We ran DFT-LDA on BaMg₂Sb₂ (P-3m1) and found that its mean electron mass is 0.31 m_e.
Experiment gives unstrained BP (zincblende, F-43m) an electron mass of 0.67 m_e (300 K). We ran DFT (PBEsol) on cubic BP (+1.2% biaxial strain parallel to (001)) and found that its mean electron mass is 0.31 m_e.